1. Bi2Mn13Ga4Si2O28 (C2/m): r2SCAN+U G 50 GPa, elastic modulus (E) 134 GPa
2. Ca₃Pt₄ZnAl₆ (Immm): r2SCAN G 45 GPa, elastic modulus (E) 114 GPa
3. Na₂Zn₃ (R3̄m): r2SCAN G 13 GPa, elastic modulus (E) 34 GPa
4. SrNi₂Ge (P6₃/mmc): r2SCAN+rVV10 G 38 GPa, elastic modulus (E) 98 GPa
5. Cu2ZnAl (Pmm2): r2SCAN G 33 GPa, elastic modulus (E) 92 GPa
6. Ba2Pd10H (Cmm2): r2SCAN G 40 GPa, elastic modulus (E) 106 GPa
7. Li₄Pd₃Ga (Immm): r2SCAN G 28 GPa, elastic modulus (E) 73 GPa
8. U₂Ir₃Ga (P6₃/mmc): r2SCAN G 74 GPa, elastic modulus (E) 197 GPa